First-principles data

Q: What does r²SCAN+D3(BJ) give for triclinic ordered Hf6AsS9.5Se1.5 (space group P1) (dopants close together)?
A: The calculated width of the largest electronic gap close to EF is 0.390 eV and the calculated energy of the lowest unoccupied state relative to the highest occupied state is 0.390 eV.

Q: What does PBE0@PBE give for a sheet of GaSe?
A: The calculated width of the largest electronic gap close to EF is 3.506 eV and the calculated energy of the lowest unoccupied state relative to the highest occupied state is 3.506 eV.

Task: estimate the PBE result for the (100) surface of Ir4Pd (space group C2/m) (11.9 Å film).
Answer: E_surf 2.44 J m⁻²

Q: What does SCAN give for rhombohedral SnInCuGeO6 (space group R3)?
A: The DOS within ~0.4 eV of EF is 0.111 states/eV per atom.